compound; space group; system; functional; result
Pb2SeTe; Pmm2; -; DFT-LDA; lowest optical phonon at the zone centre (negative if imaginary) -34.89 cm⁻¹
InCu4Lu; F-43m; (001)-plane biaxial strain: +1.2%; HSE06 hybrid DFT; lowest optical phonon at the zone centre (negative if imaginary) 103.7 cm⁻¹
BaSrNi2Ru2Ge4; C222; -; MACE-MPA-0 (machine-learned potential); lowest optical phonon at the zone centre (negative if imaginary) 65.11 cm⁻¹
BiTlAg2Cl6; R3; (0001)-plane biaxial strain: +1%; DFT (PBEsol); "lowest optical phonon at the zone centre (negative if imaginary) 34.16 cm⁻¹; mean electronic relative permittivity 4.545; long-wavelength refractive index (mean over directions) 2.132; birefringence (extraordinary less ordinary index) -0.058"